DFT results

Compound; Symmetry; System; Theory; Remark; Result
B1 Pd6 Y2; R-3m; (0001) surface plane, 13.9 Å slab; DFT-HSE06; -; electronic DOS in a window of about ±0.2 eV centered on the Fermi energy 0.383 states/eV per atom
Au2 Pd6 Pt1; C2/m; -; DFT-r2SCAN; -; "a-axis length 8.853 Å; lattice constant b 3.954 Å; lattice constant c 8.396 Å; ρ 14.61 g/cm3; average nearest-neighbour interatomic distance 2.759 Å; angle β between the conventional lattice vectors a and c 108.3 degrees"
tau-manganese aluminum; P4/mmm; Ir substitutional on Mn, substitution level 1/16; MS-PBEl; doubtful: it includes the strain energy of another functional's geometry; substitution energy E_sub -1.07 eV
Mg1 Ni5; -; film, in (010) orientation,, film thickness ~11 Å; DFT-r2SCAN; -; magnetic moment per atom 0.50 μB per atom
Ge1 Mn1 Pt1; P-6m2; (11-20) surface plane, 8.5 Å slab; DFT-PBEsol; -; "electronic DOS in a window of about ±0.2 eV centered on the Fermi energy 0.582 states/eV per atom; spin polarization around the Fermi energy -12.64 %; largest atomic spin magnetic moment 3.727 μB"
TaPt3Ni; C2/c; (001) surface, 8.9 Å film; DFT-HSE06; doubtful: it includes the strain energy of another functional's geometry; surface formation energy 2.17 J/m2
Pb5 Se3 Sn1 Te3; Cm; neutral antisite Sn on the Te sublattice (site 1 of 3), 36 atoms per supercell; DFT-HSE06; doubtful: the k-mesh, or the interpolation on it, may be too coarse; "total spin magnetic moment of the cell 0.000 μB; largest atomic spin magnetic moment 0.000 μB"
In8P3As4Sb; R3m; neutral Cu interstitial, 48-atom cell; DFT-r2SCAN; -; maximum host-atom displacement 0.118 Å